Calculated properties

Formula, Case, Method, Remark, "Solute binding energy at the most stable site relative to a substitutional site in bulk Al3Sc, negative if bound [eV]"
Ag substituting for Sc at the Σ5 (210)[001] symmetric tilt grain boundary in L1_2-Al3Sc, 1 solute atom per 1.12 nm², PBEsol, not checked against measurements; the solute relaxes over 1 Å off that site, -0.97